Computed values

When a Zn-on-Ga antisite (Zn_Ga) in CuZn₂GaTe₄ (I4̄2m) is calculated with the study of a defect (r2SCAN, against HSE06's band edges), the defect formation energy at mid-gap under the most favorable growth conditions is -0.21 eV.